At the SG4 level, intermetallic V$_2$WFe in Fm-3m, no. 225 shows a density of states within about 0.2 eV of the Fermi level of 0.605 states/eV per atom, a mean Fermi velocity of 2.520 10⁵ m/s, a shear modulus (Hill average) of 120.1 GPa, a Young's modulus (Hill average) of 311.4 GPa, an elastic constant C11 of 466.2 GPa and an elastic constant C12 of 149.1 GPa.

According to BEEF-vdW, intermetallic Al$_2$Cu(010) in P2$_1$/m, no. 11 (thickness t = 9.7 Å) (remark: doubtful) has a density of states within about 0.2 eV of the Fermi level of 0.299 states/eV per atom.

At the GGA-PBEsol level, a film with its surfaces parallel to the (110) planes of intermetallic YAuAgIn (ca. 10 Å thick, outermost silver exchanged for palladium) shows a density of states within about 0.2 eV of the Fermi level of 0.537 states/eV per atom.

At the HISS level, intermetallic ScTa$_4$Fe$_5$(110) in P4/mmm, no. 123 (thickness t = 6.4 Å) shows a density of states within about 0.2 eV of the Fermi level of 0.323 states/eV per atom, a spin polarisation near the Fermi level of 27.35 % and a largest spin moment on one atom of 2.630 μB.